HSE06 hybrid DFT run on rhombohedral Ba₂PI in No. 166 finished: calculated energy gap = 1.91 eV
r2SCAN meta-GGA run on trigonal Mg₂OsH₆ in No. 164 finished: calculated energy gap = 3.27 eV